{"formula": "LiAg2PS4", "sg": "I-42m, No. 121", "xc": "r²SCAN", "density of states effective mass for electrons [m₀]": 0.38, "effective density of states in the conduction band at 300 K [cm^-3]": 5.9e+18, "energy separation to the next conduction band [eV]": 0.97, "m_h [m₀]": 1.4, "hole density-of-states effective mass [m₀]": 3.0, "effective density of states in the valence band at 300 K [cm^-3]": 1.3e+20}
{"formula": "LaBiCu2O2Se2", "sg": "P4mm", "xc": "r²SCAN", "in-plane electron effective mass m*_ab [m₀]": 0.16, "m_e* along c [m₀]": 0.69}
{"formula": "NiGa2TeO6", "sg": "C2/c", "xc": "r²SCAN+U", "energy separation to the next valence band of the same spin [eV]": 0.02}
{"formula": "Ca2InBi3", "sg": "C2/c", "xc": "r²SCAN+rVV10", "real part of the dielectric constant at a wavelength of 633 nm": -7.9, "ε_2 at 633 nm": 16}
{"formula": "Ba2ScNbS6", "sg": "R-3m", "xc": "HSE06", "theoretical band gap [eV]": 0.61}
{"formula": "Ba2CaGa2O6", "sg": "I4/mmm, No. 139", "xc": "r²SCAN", "closest Ga–O contact distance [Å]": 1.90, "closest Ca–O contact distance [Å]": 2.47, "closest Ba–O contact distance [Å]": 2.76}
{"formula": "AgMnPdO4", "sg": "Imma, No. 74", "xc": "HSE06", "theoretical direct gap E_g^dir [eV]": 1.90}
{"formula": "Ag2Cu2TeO6", "sg": "C2/m, No. 12", "xc": "r²SCAN", "hole effective mass m_h* at 2° to the [101] axis [m₀]": 1.0, "hole effective mass m_h* at 4° to the [10−1] axis [m₀]": 3.2, "hole effective mass along the b axis [m₀]": 5.2}
{"formula": "LaInBi2", "sg": "P4/mmm, No. 123", "xc": "r²SCAN+rVV10", "lanthanum 5d density of states at the Fermi energy per eV per lanthanum atom": 0.67, "lanthanum 4f density of states at the Fermi energy per eV per lanthanum atom": 0.089, "indium 5s density of states at the Fermi energy per eV per indium atom": 0.044, "indium 5p density of states at the Fermi energy per eV per indium atom": 0.25, "bismuth 6s density of states at the Fermi energy per eV per bismuth atom": 0.019, "bismuth 6p density of states at the Fermi energy per eV per bismuth atom": 0.38}
{"formula": "BaFe2Si2O7", "sg": "P21/c", "xc": "r²SCAN+U", "density of states effective mass for electrons [m₀]": 0.31, "effective density of states in the conduction band at 300 K [cm^-3]": 4.4e+18, "energy offset of the next same-spin conduction band [eV]": 0.32, "energy distance to the bottom of the conduction band of opposite spin [eV]": 0.12, "m_h [m₀]": 6.0, "hole density-of-states effective mass [m₀]": 7.8}
{"formula": "Hg2PBrCl", "sg": "C2/m", "xc": "r²SCAN+rVV10", "average Bader volume of Hg [Å^3]": 23.6, "average Bader volume of P [Å^3]": 19.7, "average Bader volume of Br [Å^3]": 29.8, "average Bader volume of Cl [Å^3]": 25.7}
{"formula": "C13H14N4O3S", "sg": "P-1, No. 2", "xc": "r²SCAN+rVV10", "N 2p PDOS per atom integrated over occupied states": 3.9, "barycentre of the filled part of the N 2p band referenced to the valence band edge E_v [eV]": -4.57, "S 3p PDOS per atom integrated over occupied states": 1.7, "barycentre of the filled part of the S 3p band referenced to the valence band edge E_v [eV]": -7.09}
{"formula": "K2VBr4Cl2", "sg": "C2/m", "xc": "r²SCAN+U+rVV10", "distance to the convex hull [meV/atom]": 7, "mass density [g/cm^3]": 3.44}
{"formula": "Ta8NbW2", "sg": "C2/m, No. 12", "xc": "r²SCAN", "spectral extent of optical hyperbolicity [eV]": 0.00, "average interband ε₂ between 800 and 2500 nm": 35}
{"formula": "Rh2Pt3", "sg": "I4/mmm", "xc": "r²SCAN", "rhodium 4d density of states at the Fermi energy per eV per rhodium atom": 1.49, "platinum 5d density of states at the Fermi energy per eV per platinum atom": 1.06}
{"formula": "CoFeS4", "sg": "P2/m, No. 10", "xc": "r²SCAN", "shear modulus G [GPa]": 98.0, "Young's modulus (Y) [GPa]": 236, "Poisson's ratio": 0.21, "mass density [g/cm^3]": 4.83, "incompressibility K [GPa]": 134, "universal anisotropic index": 0.25}